Simulation summary

1. YB2C2 (space group P4/mbm, #127), chlorine-for-boron substitution, 1 out of 16: RPBE (remark: doubtful: it includes the strain energy of another functional's geometry) substitution energy 5.6 eV
2. InGa2AlO6 (space group Cm, #8), zinc-for-gallium substitution (4-fold site), 1 out of 8: GGA-PBEsol substitution energy 2.9 eV